{"compound": "1T-VTe2", "space_group": "P-3m1", "system": "no spin", "method": "GGA-PBEsol", "remark": "doubtful: it includes the strain energy of another functional's geometry", "energy relative to the ferromagnetic start [meV per V atom]": 40.74}
{"compound": "PbVS₃", "space_group": "Cmc2₁, orthorhombic", "system": "antiferromagnetic order between adjacent (100) planes", "method": "LC-ωPBE", "remark": "doubtful: it includes the strain energy of another functional's geometry", "energy relative to the ferromagnetic start [meV per V atom]": -17.24}
{"compound": "Nb₂VPt", "space_group": "P4₂/mmc, tetragonal", "system": "antiferromagnetic order between adjacent (100) planes", "method": "HSE", "remark": "doubtful", "energy relative to the ferromagnetic start [meV per V atom]": 16.79}
{"compound": "V₂Pt₂Se₅Te₃", "space_group": "P3m1, trigonal", "system": "antiferromagnetic order between adjacent (0001) planes", "method": "mBEEF", "remark": "doubtful: it includes the strain energy of another functional's geometry", "energy relative to the ferromagnetic start [meV per V atom]": -2.84}
{"compound": "VBr₃", "space_group": "C2/m, monoclinic", "system": "spin polarization neglected", "method": "r²SCAN", "remark": "doubtful: it includes the strain energy of another functional's geometry", "energy relative to the ferromagnetic start [meV per V atom]": 1043}
{"compound": "Ca2VO4", "space_group": "I-42d", "system": "no spin", "method": "GGA-PBEsol", "energy relative to the ferromagnetic start [meV per V atom]": 195.5}
{"compound": "V₂Pt₂Se₇Te", "space_group": "P3m1, trigonal", "system": "spin polarization neglected", "method": "HSE06+D3(BJ)", "remark": "doubtful: it includes the strain energy of another functional's geometry", "energy relative to the ferromagnetic start [meV per V atom]": 714.0}
{"compound": "MgVN₂", "space_group": "R3̄m, rhombohedral", "system": "spin polarization neglected", "method": "LDA", "remark": "doubtful: it includes the strain energy of another functional's geometry", "energy relative to the ferromagnetic start [meV per V atom]": -0.87}
{"compound": "SrVF₆", "space_group": "R3̄m, rhombohedral", "system": "antiferromagnetic order between adjacent (0001) planes", "method": "r²SCAN", "remark": "doubtful: it includes the strain energy of another functional's geometry", "energy relative to the ferromagnetic start [meV per V atom]": -0.17}